formula & space group & theory & result \\
\hline
CdIn2GeO6 & R-3, #148 & DFT (r2SCAN) & elastic constant C13 73.77 GPa; elastic constant C33 228.7 GPa; elastic constant C44 53.72 GPa; Poisson's ratio (Hill average) 0.303; longitudinal speed of sound in a polycrystal 5.932 km/s; transverse speed of sound in a polycrystal 3.155 km/s \\
Sc6YInO12 & R-3, #148 & HSEsol & elastic constant C13 146.6 GPa; elastic constant C33 264.9 GPa; elastic constant C44 81.02 GPa; Poisson's ratio (Hill average) 0.313; longitudinal speed of sound in a polycrystal 8.024 km/s; transverse speed of sound in a polycrystal 4.188 km/s \\
Na2SrAsF & P4/mmm, #123 & DFT-LDA & elastic constant C13 14.65 GPa; elastic constant C33 99.06 GPa; elastic constant C44 24.68 GPa; Poisson's ratio (Hill average) 0.204; longitudinal speed of sound in a polycrystal 4.905 km/s; transverse speed of sound in a polycrystal 2.990 km/s \\
Sc2SnSe & R-3m, #166 & DFT-LDA & elastic constant C13 84.01 GPa; elastic constant C33 114.2 GPa; elastic constant C44 58.08 GPa; Poisson's ratio (Hill average) 0.391; longitudinal speed of sound in a polycrystal 4.381 km/s; transverse speed of sound in a polycrystal 1.853 km/s \\
vanadium diboride & R-3m, #166 & DFT (PBEsol) & elastic constant C13 99.44 GPa; elastic constant C33 740.3 GPa; elastic constant C44 238.9 GPa; Poisson's ratio (Hill average) 0.224; longitudinal speed of sound in a polycrystal 10.19 km/s; transverse speed of sound in a polycrystal 6.077 km/s \\
Rb4HgP2 & R-3m, #166 & hybrid DFT (HSE06) & elastic constant C13 7.32 GPa; elastic constant C33 37.64 GPa; elastic constant C44 5.14 GPa; Poisson's ratio (Hill average) 0.292; longitudinal speed of sound in a polycrystal 2.683 km/s; transverse speed of sound in a polycrystal 1.454 km/s \\
Be2SSe & I-42d & DFT (PBEsol) & elastic constant C13 60.20 GPa; elastic constant C33 144.1 GPa; elastic constant C44 73.95 GPa; Poisson's ratio (Hill average) 0.227; longitudinal speed of sound in a polycrystal 6.955 km/s; transverse speed of sound in a polycrystal 4.135 km/s \\
Sn2ZrS4Se2 & P3m1, #156 & rVV10 & elastic constant C13 15.16 GPa; elastic constant C33 36.19 GPa; elastic constant C44 9.76 GPa; Poisson's ratio (Hill average) 0.260 \\
RuPt & P4/nmm & DFT (r2SCAN) & elastic constant C13 204.9 GPa; elastic constant C33 451.0 GPa; elastic constant C44 126.8 GPa; Poisson's ratio (Hill average) 0.293; longitudinal speed of sound in a polycrystal 5.356 km/s; transverse speed of sound in a polycrystal 2.899 km/s \\
BaSrZnN2 & I4mm, #107 & DFT (PBEsol) & elastic constant C13 44.20 GPa; elastic constant C33 145.7 GPa; elastic constant C44 17.65 GPa; Poisson's ratio (Hill average) 0.304; longitudinal speed of sound in a polycrystal 4.435 km/s; transverse speed of sound in a polycrystal 2.352 km/s \\
InAl3S4 & P63mc, #186 & HSE06+D3(BJ) & elastic constant C13 13.58 GPa; elastic constant C33 48.27 GPa; elastic constant C44 12.55 GPa; Poisson's ratio (Hill average) 0.252 \\
Al3P2As & P63mc & DFT (PBEsol) & elastic constant C13 42.25 GPa; elastic constant C33 163.7 GPa; elastic constant C44 34.12 GPa; Poisson's ratio (Hill average) 0.280; Vickers hardness (empirical estimate) 6.347 GPa; longitudinal speed of sound in a polycrystal 6.964 km/s \\
TiAlC2 & P4/mmm, #123 & DFT-LDA & elastic constant C13 134.5 GPa; elastic constant C33 417.2 GPa; elastic constant C44 82.08 GPa; Poisson's ratio (Hill average) 0.292; longitudinal speed of sound in a polycrystal 9.607 km/s; transverse speed of sound in a polycrystal 5.205 km/s \\
Mg2Be4S3Se3 & P3m1, #156 & hybrid DFT (HSE06) & elastic constant C13 37.96 GPa; elastic constant C33 164.8 GPa; elastic constant C44 24.60 GPa; Poisson's ratio (Hill average) 0.291; longitudinal speed of sound in a polycrystal 6.173 km/s; transverse speed of sound in a polycrystal 3.351 km/s \\
CaCo2O6 & P-31m & DFT (PBEsol) & elastic constant C13 76.67 GPa; elastic constant C33 128.1 GPa; elastic constant C44 49.29 GPa; largest spin moment on one atom 1.118 μB; Poisson's ratio (Hill average) 0.308; longitudinal speed of sound in a polycrystal 6.710 km/s \\
GdNiAs & P63/mmc & DFT (r2SCAN) & elastic constant C13 74.69 GPa; elastic constant C33 132.7 GPa; elastic constant C44 56.70 GPa; largest spin moment on one atom 7.124 μB; Poisson's ratio (Hill average) 0.299; longitudinal speed of sound in a polycrystal 4.606 km/s \\